Simulation summary

| Compound | Symmetry | Case | Theory | Average distance between the defect P atom and 4 neighboring C atoms [angstrom] |
|---|---|---|---|---|
| 3C-silicon carbide | No. 216 | Al-P pair (Al_{Si}–P_{Si}), 3C polytype, charge 0, Cs symmetry | RPBE at r2SCAN's lattice | 1.819 |